Formula & Space group & Case & Functional & Result \\
\hline
hexagonal dihafnium sulfide & P6$_3$/mmc, hexagonal & I dopant on a S site, substituted fraction x = 1/8 & HSE06 & electronic density of states near the Fermi level (within about 0.4 eV) 0.385 states/eV per atom \\
rhombohedral Ti$_8$C$_4$NO$_3$ & R-3m, rhombohedral & - & HSE06 & electronic density of states near the Fermi level (within about 0.4 eV) 0.295 states/eV per atom; Voigt–Reuss–Hill shear modulus 169.7 GPa; isotropic Young's modulus in the Voigt–Reuss–Hill (VRH) scheme 417.8 GPa; elastic stiffness c11 489.0 GPa; elastic stiffness c12 152.7 GPa; elastic stiffness c13 141.7 GPa \\
trigonal Ni$_6$Pt$_3$Co$_5$ & P3m1, trigonal & Zn dopant on a Ni site (site 1 of 6), 16.7% Zn substitution & rev-vdW-DF2 & electronic density of states near the Fermi level (within about 0.4 eV) 1.126 states/eV per atom; spin polarization ratio near the Fermi energy -54.91 %; total spin magnetic moment of the cell 11.49 Bohr magnetons; largest on-site spin moment 1.773 Bohr magnetons \\
CsRu₂AsP & Cmcm & - & optB88-vdW & electronic density of states near the Fermi level (within about 0.4 eV) 0.528 states/eV per atom \\
tetragonal InAgY$_4$ & P4/mmm, tetragonal & - & LDA & electronic density of states near the Fermi level (within about 0.4 eV) 1.227 states/eV per atom \\
monoclinic SnAg$_2$Pd$_3$ & P2/m, monoclinic & Zn dopant on a Pd site (next to 6 Ag, 4 Pd and 2 Sn), substituted fraction x = 1/12 & GGA-PBEsol & electronic density of states near the Fermi level (within about 0.4 eV) 0.350 states/eV per atom \\
ZrMo3S6Te2 & P3m1 & neutral Mo-on-Te antisite (site 1 of 2), 36-atom cell & MS-PBEl & electronic density of states near the Fermi level (within about 0.4 eV) 0.366 states/eV per atom \\
monoclinic CuCa$_2$SrBa & P2/m, monoclinic & - & HSE06 & electronic density of states near the Fermi level (within about 0.4 eV) 0.853 states/eV per atom \\